At the HSE level, As2Se3 in #166 shows a calculated smallest direct band-gap energy E_g,dir of 0.86 eV. As measured, As2Se3 (phase not stated) has a smallest direct gap of 2.2 eV (single crystal, optical absorption and photoconduction).
At the r²SCAN+U+rVV10 level, Mg2MnSnO6 in #73 shows a calculated smallest direct band-gap energy E_g,dir of 2.26 eV.
According to r²SCAN+rVV10, BiTeS4 in #1 has a calculated smallest direct band-gap energy E_g,dir of 0.63 eV.
According to r²SCAN, BaZnSnSe4 in Fdd2 has a calculated smallest direct band-gap energy E_g,dir of 2.06 eV.
According to HSE, P2O5 in #43 has a calculated smallest direct band-gap energy E_g,dir of 7.67 eV.
According to HSE, Ag2ZnSiO4 in #7 has a calculated smallest direct band-gap energy E_g,dir of 2.34 eV.
According to HSE, LiSi2N3 in #36 has a calculated smallest direct band-gap energy E_g,dir of 6.99 eV, a volumetric mass density of 3.01 g/cm3 and a signed distance to the hull of all other phases (positive above) of -106 meV per atom.
According to HSE, Sc2TiO5 in #12 has a calculated smallest direct band-gap energy E_g,dir of 4.64 eV.
According to HSE, Na2BaTc2O3(PO4)2 in R32 has a calculated smallest direct band-gap energy E_g,dir of 3.06 eV and a volumetric mass density of 4.50 g/cm3.
According to HSE, ordered Ge0.5Si0.5H in #198 has a calculated smallest direct band-gap energy E_g,dir of 3.76 eV.
According to HSE, ordered CuI0.75Br0.25 in #6 has a calculated smallest direct band-gap energy E_g,dir of 2.77 eV.
According to r²SCAN+rVV10, Gd2SnO5 in #8 has a calculated smallest direct band-gap energy E_g,dir of 2.80 eV.
According to HSE, FeInO3 in Pna21 has a calculated smallest direct band-gap energy E_g,dir of 3.44 eV.
According to HSE, Rb3TlAt4 in #166 has a calculated smallest direct band-gap energy E_g,dir of 3.46 eV.
At the r²SCAN+rVV10 level, CuInGe2P4 in Pc shows a calculated smallest direct band-gap energy E_g,dir of 1.00 eV.
At the HSE level, Al10Ge2O19 in #36 shows a calculated smallest direct band-gap energy E_g,dir of 4.21 eV.
According to HSE, HgMn2Te2 in I4/mmm has a calculated smallest direct band-gap energy E_g,dir of 2.06 eV and a calculated band gap in the presence of spin-orbit coupling of 1.47 eV.
According to HSE, defect chalcopyrite ZnAl2Te4 has a calculated smallest direct band-gap energy E_g,dir of 2.57 eV.
According to r²SCAN, Y2AgCuO4 in #12 has a calculated smallest direct band-gap energy E_g,dir of 2.69 eV.
At the HSE level, MnGe2O4(AsO4) in #1 shows a calculated smallest direct band-gap energy E_g,dir of 4.05 eV, a volumetric mass density of 3.56 g/cm3 and a signed distance to the hull of all other phases (positive above) of 97 meV per atom.
According to HSE, Ca5Bi6NiO12Cl6 in #38 has a calculated smallest direct band-gap energy E_g,dir of 3.77 eV.
At the HSE level, BaIrO4 in P1 shows a calculated smallest direct band-gap energy E_g,dir of 1.58 eV.
According to HSE, Ba3Mn4Zn3As4Te4 in I-4m2 has a calculated smallest direct band-gap energy E_g,dir of 1.22 eV and a calculated band gap in the presence of spin-orbit coupling of 1.13 eV.
At the HSE level, Be2SiSe4 in #82 shows a calculated smallest direct band-gap energy E_g,dir of 2.86 eV.